{"formula": "HfO2 in space group Pca2₁ (No. 29)", "case": "stress-free, uniform polarization reversal through the tetragonal structure", "xc": "HSE06 on r²SCAN+rVV10 geometries", "remark": "not checked against measurements", "switching barrier E_b [meV per formula unit]": 80.2}
{"formula": "calcium-doped HfO2 in the polar Pca2_1 phase, Ca on 3.12% of cation sites with compensating V_O on 1.56% of O sites", "case": "(001) layer, +2% biaxial strain, one quasi-random Hf31CaO63 structure, lowest polarization-inversion path found with no constraint on the path, 32 formula units", "xc": "DFT (LDA)", "remark": "not checked against measurements; the path passes a structure below both polar states; its saddle is one of uniform reversal", "switching barrier E_b [meV per formula unit]": 23.0}
{"formula": "scandium-doped ZrO2 in the polar Pca2_1 phase, Sc on 6.25% of cation sites with compensating V_O on 1.56% of O sites", "case": "biaxially strained (-3%) (001) film, single Zr30Sc2O63 SQS, coherent polarization reversal, O-crossing path through Pbcm (cation planes traversed)", "xc": "DFT (r2SCAN)", "remark": "not checked against measurements", "switching barrier E_b [meV per formula unit]": 104.7, "ΔE(reversed − initial), same dopant site occupancy [meV per formula unit]": 1.4, "P_sp (half the switching charge along c) [μC/cm2]": 65.0}
{"formula": "polar orthorhombic (Pca21) Hf0.5Zr0.5O2 with Te on 6.25% of the cation sites", "case": "unstressed, one Hf15Zr15Te2O64 SQS, uniform polarization inversion, polar → tetragonal → reversed polar", "xc": "HSE06 on r²SCAN+rVV10 geometries", "remark": "not checked against measurements", "switching barrier E_b [meV per formula unit]": 73.8}
{"formula": "Mg-substituted wurtzite GaN, 6.25% on cation sites, with 2.08% of N sites vacant to compensate", "case": "zero external stress, single Ga45Mg3N47 SQS cell, concerted ferroelectric switching via layered hexagonal geometry", "xc": "HSE06 on r²SCAN+rVV10 geometries", "remark": "not checked against measurements", "switching barrier E_b [meV per formula unit]": 424.8}
{"formula": "w-AlN:Lu with Lu at 33.3% of cation sites", "case": "(0001) layer, +2% biaxial strain, one quasi-random Al32Lu16N48 structure, lowest polarization-inversion path found with no constraint on the path, 48 formula units", "xc": "DFT (LDA)", "remark": "not checked against measurements", "switching barrier E_b [meV per formula unit]": 49.3}
{"formula": "w-AlN:Lu with Lu at 16.7% of cation sites", "case": "(0001) layer under equibiaxial strain of +2%, one Al40Lu8N48 special quasi-random cell, domain-wall-free polarity inversion through the h-BN-like layered structure", "xc": "DFT (PBEsol)", "remark": "not checked against measurements", "switching barrier E_b [meV per formula unit]": 212.2, "ΔE(reversed − initial), same dopant site occupancy [meV per formula unit]": 1.6, "P_sp (half the switching charge along c) [μC/cm2]": 109.4}
{"formula": "polar orthorhombic (Pca21) ZrO2 with Ce on 6.25% of the cation sites, with the dopants filling adjacent cation planes in turn, normal to the polar phase's b axis", "case": "stress-free, Zr30Ce2O64 cell, uniform polarization reversal with oxygen crossing the cation planes, through Pbcm", "xc": "DFT (r2SCAN)", "remark": "not checked against measurements", "switching barrier E_b [meV per formula unit]": 144.5, "ΔE(reversed − initial), same dopant site occupancy [meV per formula unit]": -0.1, "P_sp (half the switching charge along c) [μC/cm2]": 69.3}
{"formula": "wurtzite GaN with Sc on 16.7% of the cation sites", "case": "(0001) film at -1% biaxial strain, one quasi-random Ga40Sc8N48 cell, lowest unconstrained path found for polarization reversal in 48 formula units", "xc": "r²SCAN+rVV10", "remark": "not checked against measurements", "switching barrier E_b [meV per formula unit]": 109.9}
{"formula": "polar orthorhombic (Pca21) Hf0.5Zr0.5O2 with Ti on 6.25% of the cation sites", "case": "(001) film at -1% biaxial strain, one quasi-random Hf15Zr15Ti2O64 cell, uniform polarization reversal with oxygen crossing the cation planes, through Pbcm", "xc": "DFT (LDA)", "remark": "not checked against measurements", "switching barrier E_b [meV per formula unit]": 130.7, "ΔE(reversed − initial), same dopant site occupancy [meV per formula unit]": 0.2, "P_sp (half the switching charge along c) [μC/cm2]": 66.5}
{"formula": "Pca2₁ HfO2 with Lu on 6.25% and Ta on 6.25% of the cation sites", "case": "fully relaxed, one Hf28Lu2Ta2O64 SQS, lowest unconstrained polarization switching pathway found for 32 f.u.", "xc": "DFT (PBEsol)", "remark": "not checked against measurements", "switching barrier E_b [meV per formula unit]": 58.5}
{"formula": "polar orthorhombic (Pca21) HfO2 with Ti on 12.5% of the cation sites", "case": "fully relaxed, one Hf28Ti4O64 SQS, lowest unconstrained polarization switching pathway found for 32 f.u.", "xc": "DFT (r2SCAN)", "remark": "not checked against measurements; the saddle is unconfirmed", "switching barrier E_b [meV per formula unit]": 19.0}